- Sc2ZrAl5 (space group I4/mmm), (100) surface, 10.2 Å film: r²SCAN electronic density of states near the Fermi level (within about 0.2 eV) 0.482 states/eV per atom
- Ca5Pb3 (space group P6_3/mcm), (10-11) face, 5.2 Å film: r²SCAN surface formation energy 0.62 J/m²
- La6As3Bi2Sb (space group C2/m): WC theoretical VBM–CBM gap 0.00 eV
- ScAg5O9 (space group P1), far pair: PET-OMAD-S (machine-learned potential) E_int of the pair (< 0 for attraction) -0.178 eV
- Ti2TeSe6 (space group C2/m), sheet, 3 layers: HSE06+D3(BJ) theoretical VBM–CBM gap 0.59 eV
- Y2VAsO8 (space group I-4m2): HSE06+BSE electron–hole binding energy of the lowest direct excitonic state 1.716 eV, photon energy of the first optically allowed exciton resonance 3.886 eV, RI at 589 nm (incl. excitons) 1.992
- Ti4Nb4Zn (space group I4/mmm), (1 0 0) face, 14.0 Å film: BEEF-vdW electron work function 3.72 eV
- Mg2Cd2ZnS5 (space group Cm): SevenNet-l3i5 (machine-learned potential) polycrystalline shear modulus in the Voigt-Reuss-Hill approximation 18.48 GPa, polycrystalline Young's modulus (Hill) 49.91 GPa, Poisson's ratio (Hill) 0.350, longitudinal acoustic velocity (polycrystalline average) 4.783 km s⁻¹, polycrystalline shear wave velocity 2.295 km s⁻¹, Debye temperature from elastic constants 267.8 K
- In3Al2N3As2 (space group Cm), neutral Li interstitial, 30-atom cell, from the pure elements: r²SCAN+SOC (remark: doubtful: it includes the strain energy of another functional's geometry) ΔEf 0.01 eV
- MgPt4NiPd3 (space group Fmm2): HSE06 net magnetic moment μ 0.25 μB per atom
- CaZnSi (space group P63/mmc), (11-20) surface, 6.3 Å film: r²SCAN electron work function 4.06 eV
- Cu8Zn2GaGe (space group P-1): MACE-MPA-0 (machine-learned potential) formation enthalpy -0.05 eV atom⁻¹
- Ba2Zn, (110) film, about 12 Å thick, with Ca for the outermost Ba: r²SCAN electronic density of states near the Fermi level (within about 0.2 eV) 0.937 states/eV per atom
- CoGa2 (space group Cmcm), (0 0 1) face, 6.9 Å film: PBEsol electron work function 4.52 eV
- NaInGe2O6 (space group C2/c), P substituting for O (2-fold site), 1 in 24: HSE06 theoretical largest Eg near the Fermi energy 2.307 eV, theoretical energy gap between occupied and unoccupied states 2.307 eV, net spin magnetisation per cell 1 μB, highest spin moment of any atom 0.442 μB
- VRh2Pt (space group Ama2): r²SCAN a 4.316 Å, length of lattice vector b 9.431 Å, c-axis lattice parameter 5.422 Å, density ρ 13.60 g/cm³, mean NN distance 2.658 Å, shortest interatomic contact 2.652 Å